DFT results

We ran DFT-r2SCAN on Ti₃Os (Pm3̄n, no. 223) and found that its magnetic moment is 0.00 μ_B/atom.
When Fe₁₂NiN₄ (Im3̄, no. 204) is calculated with DFT-r2SCAN, the magnetic moment is 0.73 μ_B/atom.
When Ti₄Fe₂SiP₂ (Amm2, no. 38) is calculated with DFT-PBE, the magnetic moment is 0.00 μ_B/atom.
When Bi₂O₃ (Pnma, no. 62) is calculated with DFT-r2SCAN, the magnetic moment is 0.00 μ_B/atom.
When TlOCl (P4/nmm, no. 129) is calculated with r2SCAN+rVV10, the magnetic moment is 0.00 μ_B/atom.
We ran r2SCAN+rVV10 on BaAl₂TiO₆ (C2/m, no. 12) and found that its magnetic moment is 0.00 μ_B/atom.
When Li₁₄Si₃O₁₃ (C2, no. 5) is calculated with DFT-r2SCAN, the magnetic moment is 0.00 μ_B/atom.
We ran DFT-HSE06 on KFeS2 (C2/c) and found that its magnetic moment is 0.00 μ_B/atom.
We ran r2SCAN+rVV10 on Tl₂AuNbO₄ (P4/mmm, no. 123) and found that its magnetic moment is 0.00 μ_B/atom.
When BiSI (F4̄3m, no. 216) is calculated with r2SCAN+rVV10, the magnetic moment is 0.00 μ_B/atom.
When SrEuF₄ (P4/mmm, no. 123) is calculated with DFT-r2SCAN (remark: the magnetic order is undecided), the magnetic moment is 1.17 μ_B/atom.
As measured, NpB2 (P6/mmm) has a saturation moment per atom of 0.1 μB (AlB2 type, approximate, magnetization). We ran DFT-r2SCAN on NpB₂ (P6/mmm, no. 191) and found that its magnetic moment is 0.96 μ_B/atom.
When YTi6Cl16 (P2/m) is calculated with r2SCAN+rVV10 (remark: the magnetic order is undecided), the magnetic moment is 0.00 μ_B/atom.
We ran DFT-r2SCAN on Tl2TaF6 (F-43m) and found that its magnetic moment is 0.11 μ_B/atom.
When RbV₃O₆ (P2₁/c, no. 14) is calculated with r2SCAN+U (remark: the magnetic order is undecided), the magnetic moment is 0.40 μ_B/atom.
When CuPdO₂ (Pmmm, no. 47) is calculated with DFT-r2SCAN, the magnetic moment is 0.00 μ_B/atom.